1. MgTaRh₂ (#139): DFT (PBEsol) V/N 15.0 Å3/atom
2. Mn2TiS4 (C2/m), (010) surface, 8.2 Å film: DFT-LDA work function Φ 4.97 eV
3. Ta₂NbWRu₂ (#65): PET-OMAD-S (machine-learned potential) bulk modulus K 245 GPa
4. MgLa₂Cu₂ (#127), neutral vacancy on the Cu sublattice (V_Cu), 30-site supercell, all Δμ = 0 relative to the elemental phases: DFT (r2SCAN) ΔEf 0.54 eV
5. Pt₆Pd₅Ga (#71): DFT (r2SCAN) lattice constant a 3.896 Å, unit-cell parameter b 7.875 Å, unit-cell edge length c 11.75 Å, ρ 16.32 g/cm3, average nearest-neighbor distance 2.742 Å, minimum distance between any two atoms 2.725 Å
6. Zr₂RuPt₃Si₄ (#115), neutral Ru antisite on the Pt site (Ru_Pt) (4-fold site), 30-atom supercell: hybrid DFT (HSE06) density of electronic states g(E) within roughly 0.4 eV on either side of the Fermi level 0.365 states/eV per atom
7. Ag₆InGa₈ (#148), neutral vacancy on the Ga sublattice (V_Ga) (9-fold site), 30-site supercell, all Δμ = 0 relative to the elemental phases: DFT (PBEsol) (remark: doubtful) ΔEf 0.51 eV
8. Mg₂YAg (#63), Ti atom occupying an Y lattice site (Ti_Y), substituted fraction x = 1/8: HISS (remark: doubtful) cell spin magnetic moment 1.997 μ_B